First-principles data

When a (001)-oriented surface of NiBaSi (space group Pnma, No. 62) (no spin) is calculated with r2SCAN meta-GGA, the work function Φ is 2.11 eV.